Calculated properties

amorphous InGaZnO4 (cooled at 3 K/ps), O atom (bonded to 2 In, 1 Ga and 1 Zn; 3.55 Å from the defect) at interstitial H (charge -1; as a hydroxyl; nearest metals Ga at 2.4 Å, Zn at 2.6 Å, Ga at 2.6 Å, In at 2.7 Å and In at 2.9 Å)
functional: HSE06 on r2SCAN geometries
remark: such values missed their lab check; a learned potential made the glass; metals trap two of the electrons, and in HSE06 such forms are almost never as stable as charge +1; includes a lasting rearrangement of the glass
¹⁷O quadrupole coupling C_Q (eQV_zz/h): -1.70 MHz